When GaAuPtMg2 (C2/c, #15) is calculated with SG4, the electronic DOS in a window of about ±0.4 eV centered on the Fermi energy is 0.305 states/eV per atom. In the lab, unstrained Al4CO4 (orthorhombic) shows a refractive index of 1.985 (at 589 nm, least principal value). When aluminum tetraoxycarbide (Cmc2_1, #36) (-0.5% biaxial strain in the (001) plane) is calculated with DFT-r2SCAN, the lowest zone-centre optic mode frequency (negative when imaginary) is 157.6 cm⁻¹, the orientationally averaged electronic relative permittivity εr,∞ is 3.140 and the long-wavelength index of refraction (isotropic average) is 1.772. We ran BLYP on VCa2O3 (Immm, #71) and found that its magnetization M is 0.00 Bohr magnetons per atom. We ran rVV10 on VMoTe4 (P-6m2, #187) (-3% uniaxial strain along [1-100]) and found that its volume per atom is 26.3 Å³ per atom. We ran DFT-PBEsol on ZnSbP (P1, #1) and found that its volume per atom is 22.1 Å³ per atom. We ran r2SCAN0 on Cd4Zn3S6Se (R3m) (at 4 GPa) and found that its theoretical Eg (direct) is 2.831 eV. When AlSr2O3H (I4mm, #107) is calculated with DFT-r2SCAN, the E_form is -2.66 eV/atom. When TiSn (P63/mmc) (on the lattice of TiGe) is calculated with DFT-HSE06, the electronic DOS in a window of about ±0.2 eV centered on the Fermi energy is 0.297 states/eV per atom and the mean Fermi speed is 4.592 10⁵ m/s. We ran BEEF-vdW on In2HgCu2S5 (Cm, #8) and found that its E_form is -0.44 eV/atom. When SbInO3 (R3c, #161) is calculated with DFT-r2SCAN (remark: doubtful), the static εr is 9.1. We ran DFT-PBEsol on NbV2Au9 (P-3m1) (remark: doubtful: the cell and its end members may not have kept one structure) and found that its energy relative to the composition-weighted average of VAu3 and NbAu3 in their Pm-3m forms is -4.583 meV atom⁻¹. We ran GW (G0W0@HSE06) on TaCuNa2S4 (I-42m, #121) and found that its theoretical bandgap energy is 2.54 eV. We ran DFT-PBEsol on WMoNaCs3O8 (P3m1, #156) (-0.5% biaxial strain in the (0001) plane) (remark: without LO-TO splitting) and found that its highest Γ-point phonon frequency is 926 cm⁻¹. We ran RPA@r2SCAN on TlAlSc2 (Fm-3m, #225) and found that its E_form is -0.31 eV/atom. We ran PET-OMat-S (machine-learned potential) on GaNi2Ag (P4/mmm, #123) and found that its lowest zone-centre optic mode frequency (negative when imaginary) is 103.7 cm⁻¹. We ran DFT-HSE06 on NbTaP2O10 (Amm2, #38) (remark: without LO-TO splitting) and found that its highest Γ-point phonon frequency is 1120 cm⁻¹. We ran DFT-r2SCAN on NaMgAsO4 (I-4) and found that its lowest zone-centre optic mode frequency (negative when imaginary) is 149.5 cm⁻¹, its orientationally averaged electronic relative permittivity εr,∞ is 2.352, its long-wavelength index of refraction (isotropic average) is 1.534 and its optical anisotropy Δn (ne − no) is 0.010. We ran PET-OMAD-S (machine-learned potential) on Ti2N2O (Cmc2_1, #36) and found that its Voigt–Reuss–Hill shear modulus is 27.87 GPa, its isotropic Young's modulus in the Voigt–Reuss–Hill (VRH) scheme is 76.58 GPa, its Poisson's ratio (Voigt–Reuss–Hill average) is 0.374, its polycrystalline P-wave velocity is 6.957 km s⁻¹, its transverse acoustic velocity vT in polycrystalline form is 3.123 km s⁻¹ and its θD^el is 414.1 K. When wolframite-type ScNbO4 (P2/c) (-1% uniaxial strain along [001]) is calculated with DFT-PBEsol, the static εr is 25.9. When AgNaSe (F-43m, #216) is calculated with DFT-PBEsol, the B0 is 44 GPa. We ran DFT-HSE06 on GaTi3C (Cmcm, #63) (-2.4% uniaxial strain along [001], other dimensions held) and found that its theoretical bandgap energy is 0.00 eV. When Sr3BaCl4I4 (I4mm, #107) is calculated with DFT (LDA), the volume per atom is 33.7 Å³ per atom. We ran PET-OMAD-S (machine-learned potential) on GaZrGe2 (I4/mmm, #139) and found that its elastic stiffness coefficient c44 is 26.78 GPa, its Poisson's ratio (Voigt–Reuss–Hill average) is 0.326, its polycrystalline P-wave velocity is 4.637 km s⁻¹, its transverse acoustic velocity vT in polycrystalline form is 2.357 km s⁻¹ and its θD^el is 305.0 K. In the lab, unstrained Ni5Zr (AuBe5 type, F-43m) shows a band gap of 0 eV (a metal, no gap). We ran HISS on Ni5Zr (Cmmm, #65) (+1.6% uniaxial strain along [010], other dimensions held) and found that its theoretical bandgap energy is 0.00 eV.